compound & case & method & remark & C_Q(⁶⁷Zn) [MHz] \\
\hline
InGaZnO$_{4}$ (amorphous, quench rate = 270 K/ps) & Zn atom (bonded to 4 O; 2.58 Å from the defect) at interstitial H (charge -1; as a hydroxyl; nearest metals Ga at 2.5 Å, Zn at 2.6 Å, Zn at 2.7 Å, In at 2.7 Å and Zn at 2.8 Å) & HSE06 on r2SCAN geometries & such values missed their lab check; a learned potential made the glass; it may ionize in a larger cell; metals trap two of the electrons, and in HSE06 such forms are almost never as stable as charge +1; includes a lasting rearrangement of the glass & -23.8 \\